First-principles data

Re2Ru3Os2Ir5 [Amm2] was studied in derived from the RPA on the volume (on r²SCAN's orbitals), where its density by the RPA equals 19.81 g/cm³.
Within r²SCAN+U+rVV10, Co<sub>2</sub>O<sub>5</sub>Sb<sub>2</sub> [Pmn2<sub>1</sub>, #31] is found to have a volume of 13.8 Å³/atom.